Calculated properties

rhombohedral SnS₂ [R3̄m], uniaxial strain ∥ [11̄00]: -2.4%
functional: HSE06+D3
calculated smallest direct gap: 2.287 eV
energy relative to the unstrained cell: 5.289 meV/atom
uniaxial stress, positive in tension: -2.969 GPa
observed: unstrained SnS2 (CdI2 type, P-3m1): smallest direct gap = 2.88 eV (single crystal, forbidden direct transitions, optical absorption)

rhombohedral Li₄SrAs₂ [R3̄m]
functional: r²SCAN
volume: 19 Å³ per atom

monoclinic PdCu₄Ag₂In₂ [C2/m]
functional: PBEsol
density of states within about 0.2 eV of the Fermi level: 0.331 states/eV per atom

AgAlO2 [P63/mmc], -1.2% biaxial strain in the (11-20) plane
functional: PBEsol
median energy of the optical transitions: 4.937 eV
energy relative to the unstrained cell: 4.651 meV/atom
mean in-plane stress, positive in tension: -5.478 GPa

monoclinic MgCd₃Zn₆S₁₀ [Pm]
functional: BLYP
hole mass (harmonic mean over directions): 0.530 m_e

C6H4F8N2O6 [P-1], -1.5% uniaxial strain along [100], other dimensions held
functional: LDA
calculated band gap: 4.2 eV

cubic Cu₂Ge [Fm3̄m]
functional: PBEsol
bulk modulus: 116 GPa

triclinic Be₂GeSiAs₄ [P1]
functional: PBEsol
energy of formation: -0.2 eV per atom